Calculated properties

crystal & system & method & quadrupolar coupling constant C$_Q$ for nitrogen-14 [MHz] & spin density integrated over the atom's Voronoi cell [electrons] \\
\hline
AlN & Mg$_\text{Al}$-Sc$_\text{Al}$ complex, charge 0, spin 1/2, about Cs symmetry, nucleus: N with 2 Al at 1.84 Å, 1 Mg at 1.99 Å and 1 Sc at 2.05 Å, 3.22 Å from the atom with the most spin & r2SCAN on HSE06 geometries & -0.60 & 0.092 \\